First-principles data

| Crystal | Space group | Functional | Remark | net magnetic moment μ [μB per atom] |
|---|---|---|---|---|
| Ta₂Zn₄N | P-6 | DFT-r2SCAN | - | 0.00 |
| Ga₂RuO₅ | R-3m | DFT-r2SCAN | the magnetic order is undecided | 0.00 |
| Cu₄O | Pmma | DFT-r2SCAN | - | 0.00 |
| Zr₅GaBi | P6₃/mmc | DFT-r2SCAN | - | 0.00 |